Computed values

Task: estimate the r2SCAN + SOC result for Cs2HgCl2F2 (I4/mmm).
Answer: valence-band spin splitting 0.00 meV, k-linear spin-splitting coefficient of the valence band 0.00 eV Å, conduction-band spin splitting 0.00 meV and linear spin-splitting coefficient of the conduction band 0.00 eV Å

Task: estimate the r2SCAN + SOC result for OsGa2 (Fddd).
Answer: valence-band spin splitting 0.00 meV, k-linear spin-splitting coefficient of the valence band 0.00 eV Å, conduction-band spin splitting 0.00 meV and linear spin-splitting coefficient of the conduction band 0.00 eV Å